Simulation summary

formula; case; functional; Bader charge on the adsorbate (net) [e]; change in work function due to adsorption [eV]; highest harmonic vibrational frequency of the adsorbate [cm-1]
PF3-precovered Mo(110) (3.6 PF3 per nm²) with adsorbed CHOH; in-plane cell area 1.12 nm²; rev-vdW-DF2; -0.73; -0.11; 3474